Simulation summary

1. double perovskite Sr<sub>2</sub>AlTaO<sub>6</sub>, vanadium on the aluminum site, sublattice concentration 1/4: AM05 theoretical widest gap near the Fermi level 1.972 eV, theoretical gap between filled and empty levels 0.000 eV
2. Tl<sub>2</sub>TcF<sub>6</sub> (thallium technetium fluoride) (space group P-3m1, no. 164), Pb<sub>Tl</sub>, sublattice concentration 1/6: PBEsol (remark: doubtful: the average over energy may be far from the value at the Fermi level itself, and can even change the other way) density of states within about 0.4 eV of the Fermi level 0.919 states/eV per atom
3. Ru-Cu-Al compound RuCuAl<sub>4</sub> (space group P4/mmm, no. 123), V<sub>Cu</sub><sup>×</sup>, supercell size: 24 atoms: r2SCAN mean outward shift of the defect site's first shell of neighbours 0.033 Å, largest shift of a host atom 0.033 Å
4. Mn-Fe-Co compound Mn<sub>2</sub>Fe<sub>2</sub>Co (space group R-3m, no. 166): MACE-MPA-0 (machine-learned potential) energy of formation 0.03 eV per atom